Computed values

Calculations on monoclinic Cd3PI3 (space group #6) with LDA yield a computed widest gap near the Fermi level of 1.124 eV and a computed gap between filled and empty levels of 1.124 eV. With HSE06, we obtain for cubic ZnGaBi (space group #216) a computed gap between filled and empty levels of 0.016 eV. With HSE06, we obtain for V substituting for Nb in ilmenite-type LiNbO3 (space group R-3) (1 in 8) a lattice constant a of 5.162 Å, a lattice constant c of 14.29 Å, a mean distance from the doped site to its 6 nearest neighbours of 1.908 Å and a change in volume per atom of -1.387 %. With PET-OMat-S (machine-learned potential), we obtain for YMn2Ga4 (space group I4/mmm) a volume of 16.0 Å³/atom. Calculations on a (100) slab of monoclinic AgAl (space group #12) (thickness t = 8.2 Å) with HSEsol yield a work function of 4.44 eV. With HSE06, we obtain for trigonal In2Al2AsSb3 (space group #156) a computed band gap of 0.38 eV. With r²SCAN, we obtain for trigonal RuNi3Cu2 (space group #156) (remark: doubtful) a shear modulus (Hill average) of 88.80 GPa, a Young's modulus (Hill average) of 233.3 GPa, an elastic constant C11 of 361.7 GPa, an elastic constant C12 of 160.7 GPa, an elastic constant C13 of 120.0 GPa and an elastic constant C33 of 356.7 GPa. With PBEsol+D3, we obtain for C substituting for O (site 3 of 4) in CaAl2O4 (space group P21/m) (12.5% C) a net spin moment of the cell of 2 μB and a largest spin moment on one atom of 1.483 μB. With GGA-PBEsol, we obtain for mercury replacing zinc (Hg_{Zn}) (next to 7 Cu, 1 Pt and 6 Zn) in trigonal PtCu2Zn3 (space group #164) (substituted fraction x = 1/18) a density of states within about 0.4 eV of the Fermi level of 0.290 states/eV per atom. With HSE06, we obtain for a (001) slab of monoclinic FrCdI3 (space group #12) (thickness t = 12.2 Å) a mean distance to the nearest neighbour of 3.023 Å, a distance between the film's outermost nuclei of 9.355 Å and a shortest distance between two atoms of 2.742 Å. Calculations on tetragonal LaZnSi (space group #109) with PET-MAD-S 1.6 (machine-learned potential) yield a volume of 22.6 Å³/atom. With GGA-PBEsol, we obtain for niobium replacing molybdenum (Nb_{Mo}) in rhombohedral MoNi2Si3 (space group #160) (substituted fraction x = 1/4) a density of states within about 0.4 eV of the Fermi level of 0.433 states/eV per atom.